Computed values

GGA-PBEsol predicts that diffusion of the pair of substitutional C and a vacancy on Si sites along the (103)[010] symmetric tilt grain boundary in C11b WSi2 (remark: not checked against measurements) has a migration barrier (along [010]) of 2.09 eV, a migration barrier (along [-301]) of 3.27 eV, a migration barrier in the easiest direction minus the bulk's of 0.17 eV and a migration barrier in the easiest direction minus the bulk's, plus the segregation energy of -2.17 eV.
r²SCAN gives migration of the Re interstitial in Mo2C (space group Pbcn, #60) (setting with a shortest and b longest) (remark: not checked against measurements) a migration barrier (along [001]) of 0.65 eV, a migration barrier (in all three dimensions) of 0.98 eV, a solution energy at the highest saddle (against bulk Re) of 6.75 eV, an energy of the true interstitial above the lowest form, where it takes a host atom's site of 0.14 eV and a migration barrier as a true interstitial, never resting on a host atom's site of 0.51 eV.
r²SCAN predicts that vacancy-mediated In diffusion in HfN (space group Fm-3m, #225) (N-site substitutional–vacancy pair, vacancy also on the N site) (remark: not checked against measurements; activation energies built on it missed their lab check) has a migration barrier (in all three dimensions) of 3.12 eV and a top of the highest hop in which the guest moves (above the lowest guest-vacancy pair) of 2.59 eV.
RPBE predicts that diffusion of the pair of substitutional Mo and a vacancy on Al sites along the Σ3 (112)[1-10] symmetric tilt grain boundary in CsCl-type IrAl (remark: not checked against measurements; not relaxed in its magnetic state) has a migration barrier (along [1-10]) of 2.70 eV.
HSE gives migration of the Ta interstitial in rutile GeO2 (path: the lowest for long-range travel along one line, charge +3) (remark: not checked against measurements) a migration barrier of 3.02 eV.
GGA-PBEsol gives diffusion of the pair of substitutional F and a vacancy on N sites in bulk rock-salt TiN (remark: not checked against measurements) a migration barrier of 2.91 eV.
r²SCAN gives vacancy-mediated Ru diffusion in NbAl3 (space group I4/mmm, #139) (starting from an Ru_Al–V_Al pair, whose minimum-energy arrangement puts Ru on the Nb sublattice) (remark: not checked against measurements; activation energies built on it missed their lab check) a migration barrier (within the (001) plane) of 1.12 eV, a upper bound on the migration barrier (in all three dimensions) of 1.75 eV and a top of the highest hop in which the guest moves (above the lowest guest-vacancy pair) of 1.12 eV.
RPBE on r2SCAN geometries predicts that Re migration by the interstitial mechanism in NbSi2 (space group P6222) (remark: not checked against measurements) has a migration barrier (in all three dimensions) of 1.38 eV and a solution energy at the highest saddle (against bulk Re) of 5.13 eV.
RPBE on r2SCAN geometries predicts that vacancy-mediated Hf diffusion in TaN (space group P-62m, #189) (Ta-site substitutional–vacancy pair, vacancy also on the Ta site) (remark: not checked against measurements; activation energies built on it missed their lab check) has a migration barrier (within the (001) plane) of 3.43 eV, a upper bound on the migration barrier (in all three dimensions) of 3.79 eV and a top of the highest hop in which the guest moves (above the lowest guest-vacancy pair) of 2.86 eV.
r²SCAN predicts that Os migration by the interstitial mechanism in CoSi2 (space group Fm-3m) (remark: not checked against measurements) has a migration barrier (in all three dimensions) of 2.67 eV and a solution energy at the highest saddle (against bulk Os) of 3.07 eV.
RPBE on r2SCAN geometries predicts that Pd migration by the vacancy mechanism in Ta2AlC (space group P63/mmc) (on Al's site, paired with a vacancy of Al) (remark: not checked against measurements; activation energies built on it missed their lab check) has a migration barrier (within the (001) plane) of 0.66 eV and a top of the highest hop in which the guest moves (above the lowest guest-vacancy pair) of 0.66 eV.
HSE gives S migration by the interstitial mechanism in BN (space group F-43m) (path: the lowest for long-range travel, charge +2) (remark: a change of spin could lower the barrier; not checked against measurements) a migration barrier of 4.94 eV.
GGA-PBEsol predicts that diffusion of the pair of substitutional Mg and a vacancy on Ni sites along the Σ5 (310)[001] symmetric tilt grain boundary in CsCl-type NiAl (remark: not checked against measurements; a lower path may exist) has a migration barrier (along [001]) of 2.16 eV.
RPBE on r2SCAN geometries gives migration of the Cd interstitial in Ti2AlC (space group P6_3/mmc, #194) (remark: not checked against measurements) a migration barrier (within the (001) plane) of 0.24 eV and a solution energy at the highest saddle (against bulk Cd) of 1.87 eV.
GGA-PBEsol gives migration of the K interstitial in zircon-type ZrSiO4 (path: the lowest for long-range travel along one line, charge +1) (remark: not checked against measurements) a migration barrier of 0.03 eV, a migration volume (positive if pressure raises the barrier) of 0.7 Å³, a slope of the migration barrier with tensile biaxial strain in the (001) plane of -18 meV/% and a slope of the migration barrier with tensile strain under uniaxial stress along [100] of -8 meV/%.
RPBE predicts that diffusion of the pair of substitutional Zn and a vacancy on Al sites in bulk L12 Al3Sc (remark: not checked against measurements) has a migration barrier of 0.93 eV.
r²SCAN gives vacancy-mediated Au diffusion in NbC (space group Fm-3m, #225) (Nb-site substitutional–vacancy pair, vacancy also on the Nb site) (remark: not checked against measurements; an upper bound; activation energies built on it missed their lab check) a migration barrier (in all three dimensions) of 3.37 eV.
HSE predicts that Mg migration by the vacancy mechanism in cubic Sc2O3 (space group Ia-3) (path: the lowest for long-range travel, on Sc's site, paired with a vacancy of Sc, charge -4) (remark: the pair may not be bound; not checked against measurements) has a migration barrier of 2.42 eV.
RPBE on r2SCAN geometries predicts that migration of the vanadium interstitial in TiSi2 (space group Fddd, #70) (lattice parameters a < b < c) (remark: not checked against measurements) has a migration barrier (in all three dimensions) of 0.61 eV and a solution energy at the highest saddle (against bulk V) of 3.12 eV.
HSE06 on r2SCAN geometries predicts that migration of the Ag interstitial in NbN (space group P-6m2, #187) (remark: not checked against measurements; a lower, disordered structure isn't counted; a hybrid on so coarse a k-mesh is unreliable in a metal) has a migration barrier (within the (001) plane) of 1.66 eV.
optB86b-vdW on r2SCAN geometries gives migration of the vanadium interstitial in MoN (space group Pnma, #62) (a > c > b) (remark: not checked against measurements; the perfect host can distort, which makes this less sure) a migration barrier (along [010]) of 2.93 eV, a migration barrier (within the (001) plane) of 3.13 eV, a migration barrier (in all three dimensions) of 3.34 eV and a solution energy at the highest saddle (against bulk V) of 7.58 eV.
r²SCAN predicts that migration of the Hf_Al–V_Al pair in zinc-blende AlAs (space group F-43m, #216) (path: the lowest for long-range travel, charge -2) (remark: not checked against measurements) has a migration barrier of 1.84 eV, a migration volume (positive if pressure raises the barrier) of 4.6 Å³, a slope of the migration barrier with tensile biaxial strain in the (001) plane (minimum over orientations) of -60 meV/%, a slope of the migration barrier with tensile biaxial strain in the (001) plane (maximum over orientations) of 52 meV/%, a slope of the migration barrier with tensile strain under uniaxial stress along [110] (minimum over orientations) of -40 meV/% and a slope of the migration barrier with tensile strain under uniaxial stress along [110] (maximum over orientations) of 56 meV/%.
PBEsol on r2SCAN geometries predicts that Co migration by the vacancy mechanism in ZrC (space group Fm-3m) (on Zr's site, paired with a vacancy of Zr) (remark: not checked against measurements; a lower path may be missing; activation energies built on it missed their lab check) has a migration barrier (in all three dimensions) of 4.49 eV and a top of the highest hop in which the guest moves (above the lowest guest-vacancy pair) of 4.39 eV.
r²SCAN predicts that Rh migration by the vacancy mechanism in TaB2 (space group P6/mmm) (on Ta's site, paired with a vacancy of Ta) (remark: not checked against measurements; the ideal crystal is unstable in this method; activation energies built on it missed their lab check) has a migration barrier (within the (001) plane) of 4.67 eV, a upper bound on the migration barrier (in all three dimensions) of 7.72 eV and a top of the highest hop in which the guest moves (above the lowest guest-vacancy pair) of 1.40 eV.